[DFT-PBE] hexagonal LuCo₃B₂ (No. 191), keeping the ScCo₃B₂ lattice: mean distance to the nearest neighbour = 2.176 Å, mean distance from the Lu site to its 20 nearest neighbours = 2.861 Å
[DFT-r2SCAN] tetragonal Ba₂HfZrO₆ (No. 123), keeping the Sr₂HfZrO₆ lattice: mean distance to the nearest neighbour = 2.234 Å, mean distance from the Ba site to its 12 nearest neighbours = 2.922 Å
[DFT (LDA)] MnAl (Pm-3m), on the lattice of MnFe: mean distance to the nearest neighbour = 2.374 Å, mean distance from the Al site to its 8 nearest neighbours = 2.374 Å
[DFT-PBE] PdHf2 (Fm-3m), on the lattice of PdAl2: mean distance to the nearest neighbour = 2.574 Å, mean distance from the Hf site to its 4 nearest neighbours = 2.574 Å
[DFT-PBE] monoclinic W₄MoN₅ (No. 8), +2% [100] uniaxial strain, lateral dimensions fixed: mean distance to the nearest neighbour = 2.186 Å, shortest distance from W to its first shell of neighbours = 2.152 Å, longest distance from W to its first shell of neighbours = 2.259 Å
[DFT-PBEsol] monoclinic Cs₄LiAgV₂O₈ (No. 8), +3% [100] uniaxial strain, lateral dimensions fixed: mean distance to the nearest neighbour = 2.091 Å, shortest distance from Li to its first shell of neighbours = 1.943 Å, longest distance from Li to its first shell of neighbours = 2.061 Å
[DFT-PBE] orthorhombic LaPb₂NbO₆ (No. 38), ε_biax = +1.5% in the (001) plane, all other strains zero: mean distance to the nearest neighbour = 2.094 Å, shortest distance from O to its first shell of neighbours = 1.819 Å, longest distance from O to its first shell of neighbours = 2.786 Å
[DFT-PBEsol] monoclinic In₃Ga₂AlSb₆ (No. 8), ε_biax = +1.5% in the (001) plane, all other strains zero: mean distance to the nearest neighbour = 2.731 Å, shortest distance from Al to its first shell of neighbours = 2.684 Å, longest distance from Al to its first shell of neighbours = 2.738 Å
[DFT-PBEsol] Sn₂Ge₂P₂IBr, freestanding sheet, +1.5% in-plane biaxial strain: mean distance to the nearest neighbour = 2.601 Å, height between the outermost atoms = 9.002 Å, shortest distance from P to its first shell of neighbours = 2.389 Å, longest distance from P to its first shell of neighbours = 2.692 Å
[DFT-PBE] M'-type YTaO₄, ε_biax = +1.6% in the (001) plane, all other strains zero: mean distance to the nearest neighbour = 2.000 Å, shortest distance from O to its first shell of neighbours = 1.895 Å, longest distance from O to its first shell of neighbours = 2.017 Å
[rev-vdW-DF2] trigonal MoSSe (No. 164), keeping the HfSSe lattice: mean distance to the nearest neighbour = 2.538 Å, mean distance from the Mo site to its 6 nearest neighbours = 2.563 Å
[PBE+D3(BJ)] trigonal HfSSe (No. 156), ε_biax = +2% in the (0001) plane, all other strains zero: mean distance to the nearest neighbour = 2.595 Å, shortest distance from Hf to its first shell of neighbours = 2.550 Å, longest distance from Hf to its first shell of neighbours = 2.685 Å
[DFT-PBEsol] monoclinic Sn₆SSe₂Te₃ (No. 12), keeping the Ge₆SSe₂Te₃ lattice: mean distance to the nearest neighbour = 2.781 Å, mean distance from the Sn site to its 6 nearest neighbours = 2.853 Å
[DFT-PBEsol] hexagonal Ge₃Si₃N₈ (No. 174), ε_biax = -2.25% in the (0001) plane, all other strains zero: mean distance to the nearest neighbour = 1.749 Å, shortest distance from Ge to its first shell of neighbours = 1.815 Å, longest distance from Ge to its first shell of neighbours = 1.843 Å
[DFT-PBE] orthorhombic HfTi₂Ni₃Sn₃ (No. 44), +1.6% [001] uniaxial strain, lateral dimensions fixed: mean distance to the nearest neighbour = 2.584 Å, shortest distance from Ni to its first shell of neighbours = 2.566 Å, longest distance from Ni to its first shell of neighbours = 2.674 Å
[DFT-PBEsol] orthorhombic HfTiNbN₃ (No. 44), applied [010]–[100] shear of +3%: mean distance to the nearest neighbour = 2.156 Å, shortest distance from Hf to its first shell of neighbours = 2.168 Å, longest distance from Hf to its first shell of neighbours = 2.200 Å
[DFT-PBEsol] hexagonal CoNi₄Cu₅ (No. 187), ε_biax = -2.25% in the (0001) plane, all other strains zero (remark: doubtful): mean distance to the nearest neighbour = 2.403 Å, shortest distance from Co to its first shell of neighbours = 2.403 Å, longest distance from Co to its first shell of neighbours = 2.477 Å
[DFT-PBEsol] GeSSe, freestanding sheet: mean distance to the nearest neighbour = 2.456 Å, height between the outermost atoms = 3.078 Å, lattice constant a = 3.474 Å, lattice constant b = 6.030 Å, mean distance from the Ge site to its 6 nearest neighbours = 2.477 Å
[DFT (LDA)] monoclinic NaAgCuF₄ (No. 7), applied [010]–[001] shear of +2.25%: mean distance to the nearest neighbour = 1.995 Å, shortest distance from F to its first shell of neighbours = 1.885 Å, longest distance from F to its first shell of neighbours = 1.909 Å
[DFT-PBEsol] HfZrN2 (P-6m2), on the lattice of HfNbN2: mean distance to the nearest neighbour = 2.215 Å, mean distance from the Zr site to its 6 nearest neighbours = 2.234 Å
[DFT-PBEsol] matlockite-type SrFCl (No. 129), ε_biax = +2.4% in the (001) plane, all other strains zero: mean distance to the nearest neighbour = 2.700 Å, shortest distance from F to its first shell of neighbours = 2.506 Å, longest distance from F to its first shell of neighbours = 2.506 Å
[DFT-PBEsol] monoclinic Y₂TaNbO₈ (No. 3), keeping the Sc₂TaNbO₈ lattice: mean distance to the nearest neighbour = 1.934 Å, mean distance from the Y site to its 6 nearest neighbours = 2.249 Å
[DFT-PBE] orthorhombic Ga₄P₃Sb (No. 38), keeping the In₄P₃Sb lattice: mean distance to the nearest neighbour = 2.590 Å, mean distance from the Ga site to its 4 nearest neighbours = 2.657 Å
[DFT-PBEsol] cubic LaAlO₃, ε_biax = +1% in the (001) plane, all other strains zero: mean distance to the nearest neighbour = 2.050 Å, shortest distance from Al to its first shell of neighbours = 1.884 Å, longest distance from Al to its first shell of neighbours = 1.902 Å
[DFT-PBEsol] trigonal Ge₃Si₅ (No. 156), applied [1-100]–[0001] shear of +3.38%: mean distance to the nearest neighbour = 2.379 Å, shortest distance from Si to its first shell of neighbours = 2.365 Å, longest distance from Si to its first shell of neighbours = 2.422 Å
[DFT-PBEsol] orthorhombic InAlAsSb (No. 25), keeping the GaAlAsSb lattice: mean distance to the nearest neighbour = 2.497 Å, mean distance from the In site to its 4 nearest neighbours = 2.629 Å
[DFT-r2SCAN] hunchunite (Au₂Pb), +1.6% (001) biaxial strain: mean distance to the nearest neighbour = 2.992 Å, shortest distance from Pb to its first shell of neighbours = 3.294 Å, longest distance from Pb to its first shell of neighbours = 3.500 Å
[PBE+D3(BJ)] monoclinic W₃SnSe₅Te₃ (No. 6), -4.5% [010] uniaxial strain, lateral dimensions fixed: mean distance to the nearest neighbour = 2.591 Å, shortest distance from W to its first shell of neighbours = 2.527 Å, longest distance from W to its first shell of neighbours = 2.767 Å
[DFT-PBEsol] monoclinic LuLa₄Sc₃Si₄ (No. 12), +1% [001] uniaxial strain, lateral dimensions fixed: mean distance to the nearest neighbour = 2.974 Å, shortest distance from Sc to its first shell of neighbours = 2.869 Å, longest distance from Sc to its first shell of neighbours = 3.080 Å
[DFT-PBE] trigonal Fe₄Ta₂O₉ (No. 165), ε_biax = +1.5% in the (0001) plane, all other strains zero: mean distance to the nearest neighbour = 2.013 Å, shortest distance from Ta to its first shell of neighbours = 1.927 Å, longest distance from Ta to its first shell of neighbours = 2.153 Å
[DFT-PBE] tetragonal Sr₂TiSnO₆ (No. 87), +3% [001] uniaxial strain, lateral dimensions fixed: mean distance to the nearest neighbour = 2.138 Å, shortest distance from Ti to its first shell of neighbours = 1.976 Å, longest distance from Ti to its first shell of neighbours = 2.044 Å
[DFT-PBE] rhombohedral Au₂InSnSb₂ (No. 160), +1.5% [0001] uniaxial strain, lateral dimensions fixed: mean distance to the nearest neighbour = 2.914 Å, shortest distance from Sn to its first shell of neighbours = 2.889 Å, longest distance from Sn to its first shell of neighbours = 3.446 Å